DFT results

a dielectric-dependent hybrid with spin–orbit coupling run on BaxPb1−xZrO3 (x = 0.5)–BaSnO3 heterointerface, (001) orientation, at the in-plane lattice constant of LaInO3 (remark: this method failed a lab check: barrier for electrons) finished: conduction band offset ΔEc (positive if lower in Ba0.5Pb0.5ZrO3) = -2.20 eV